[r2SCAN+rVV10] Ru2Br5Cl [Amm2]: formation energy per atom = -0.47 eV per atom
[r2SCAN] barium lanthanum fluoride BaLa2F8 [C2/m]: formation energy per atom = -4.40 eV per atom
[r2SCAN] Pr3Rh4Pb13 intermetallic [Pm-3n]: formation energy per atom = -0.40 eV per atom
[r2SCAN] cesium cadmium aluminum fluoride CsCdAlF6 [Imma]: formation energy per atom = -3.28 eV per atom
[r2SCAN+U] CrP2O7 [C2]: formation energy per atom = -2.27 eV per atom
[r2SCAN] Zr4GeAs7 [Pm]: formation energy per atom = -0.93 eV per atom
[r2SCAN] calcium manganese phosphide CaMn2P2 [I4/mmm]: formation energy per atom = -0.92 eV per atom
[r2SCAN+U] thulium copper oxide Tm2Cu2O5 [Pna21]: formation energy per atom = -2.62 eV per atom
[r2SCAN] Ti2WPt intermetallic [P4/mmm]: formation energy per atom = -0.57 eV per atom
[r2SCAN+rVV10] sodium neptunium titanium telluride Na3NpTi2Te6 [C2/m]: formation energy per atom = -1.08 eV per atom
[r2SCAN+rVV10] AuSb3 [Cmmm]: formation energy per atom = 0.01 eV per atom
[r2SCAN] BaAuZn2 intermetallic [R3m]: formation energy per atom = -0.44 eV per atom